The recoil ejection of Hf from the surface of bare m-HfO2(-111) surface with HF added (0.8 per nm²) (kick along the outward normal to the Hf atom, which has 6 Hf-O and 1 Hf-F bonds to the surface and lies 1.71 Å below the highest atom, 1.31 nm² cell at 0 K) was studied in PBEsol on r2SCAN geometries (remark: not checked against measurements), where its frozen-atom removal energy (to take neutral Hf far away with every atom frozen) equals 25.88 eV. The recoil ejection of MoH from the surface of (110)-oriented molybdenum with 3.6 × 10¹⁴ hydrogen atoms/cm² added to its bare surface (kick along the outward normal to the group MoH as a whole with ligands that it shared with its neighbours, which has 10 Mo-Mo and 2 H-Mo bonds to the surface and whose Mo lies 1.07 Å below the highest atom, 0.84 nm² cell at 0 K) was studied in RPBE on r2SCAN geometries (remark: the same calculation in r2SCAN missed its lab check on differences between elements' cohesive energies), where its frozen-atom removal energy (to take neutral MoH far away with every atom frozen) equals 7.99 eV. Within PBEsol on r2SCAN geometries, the recoil ejection of O from the surface of (111)-oriented aluminum with 7.3 × 10¹⁴ oxygen atoms/cm² added to its bare surface (kick along the outward normal to the O atom, which has 3 O-Al bonds to the surface and is outermost, 0.83 nm² cell at 0 K) (remark: the same calculation in r2SCAN missed its lab check on differences between elements' cohesive energies) is found to have a frozen-atom removal energy (to take neutral O far away with every atom frozen) of 8.53 eV.